Simulation summary

the dissociation of adsorbed IrF₃ into adsorbed IrF₂ and F on Ir(111) was studied in rev-vdW-DF2, where its Ir-F bond length in the transition state (breaking bond) equals 2.69 Å, its magnitude of the TS imaginary frequency with the slab atoms held fixed equals 135 cm^-1, its Bader charge on the adsorbate in the transition state (net) equals -0.69 e and its change in forward activation energy on including zero-point energy equals -0.03 eV.